Crystal	Symmetry	Functional	Remark	Result
Cd3BeTe4	I-42m	r2SCAN	without LO-TO splitting	highest-frequency Γ mode without LO–TO splitting 408 1/cm
Au2CuY	I4/mmm	r2SCAN	-	ρ 11.94 g cm⁻³; mean nearest-neighbour distance 2.911 angstrom; lattice constant a 4.755 angstrom; c lattice constant 6.721 angstrom; average Cu-site bond length (12 nearest neighbors) 3.061 angstrom
BiSr2Br2	I4/mmm	r2SCAN	doubtful	electronic density of states near the Fermi level (within about 0.2 eV) 0.483 states/eV per atom
Ga2SrBa2AsP3	Cm	HSE06	-	heat of formation -0.97 eV atom⁻¹